With r2SCAN+rVV10, we obtain for the previously adsorbate-free (100) face of MgO loaded with 11.4 HBr per square nanometer (surface unit cell of 1.41 nm²) (remark: a rebuilt layer, which a real surface needn't reach; from a provisional projection) a mean bromine–magnesium ICOHP for added bromine that is 2-fold coordinated by magnesium and sits over 0.6 Å below at least one of those atoms of -1.15 eV and an ICOBI_avg(Br–Mg) for introduced Br bound to 2 Mg (the highest of them more than 0.6 Å above that Br) of 0.16.